Computed values

formula  space group  case  theory  remark  result
Ru$_2$YP$_2$  Fmmm  -  PET-OMat-S (machine-learned potential)  -  highest zone-centre vibration of the computed cell 407.9 cm⁻¹
PbSn$_2$Fe$_3$  Amm2  -  SevenNet-l3i5 (machine-learned potential)  -  highest zone-centre vibration of the computed cell 227.2 cm⁻¹; energy of mixing from FeSn and FePb in the P6/mmm structure -5.788 meV/atom
AgCaP  P6$_3$/mmc  -  PET-MAD-S 1.6 (machine-learned potential)  -  highest zone-centre vibration of the computed cell 303.7 cm⁻¹
MnSe  Pmc21  on the lattice of MnS  DFT (r2SCAN)  -  highest zone-centre vibration of the computed cell 288.5 cm⁻¹; largest spin moment on one atom 4.157 μB
W$_2$MgCaO$_8$  I$\bar{4}$  -  DFT-LDA  -  highest zone-centre vibration of the computed cell 908.9 cm⁻¹
C$_3$Si$_5$  I$\bar{4}$2m  -  DFT (PBEsol)  -  highest zone-centre vibration of the computed cell 733.4 cm⁻¹
Ta$_4$Sr$_2$CaBa$_5$O$_{18}$  P$\bar{6}$  -  DFT (r2SCAN)  -  highest zone-centre vibration of the computed cell 821.4 cm⁻¹
K$_2$H$_2$TeS  Cm  -  DFT (r2SCAN)  -  highest zone-centre vibration of the computed cell 4234 cm⁻¹
TaRbSI$_4$  C2  -  DFT (r2SCAN)  -  highest zone-centre vibration of the computed cell 453.2 cm⁻¹
N$_2$IBrCl$_2$  P$\bar{1}$  -  rVV10  doubtful: the cell may not be fully relaxed  highest zone-centre vibration of the computed cell 2301 cm⁻¹
GaAl$_2$Ag$_3$O$_6$  C2/m  -  DFT (r2SCAN)  -  highest zone-centre vibration of the computed cell 698.0 cm⁻¹; energy of mixing from AgAlO2 and AgGaO2 in the R-3m structure 4.311 meV/atom
Rh$_5$Sc  Cmmm  -  MACE-MPA-0 (machine-learned potential)  -  highest zone-centre vibration of the computed cell 227.3 cm⁻¹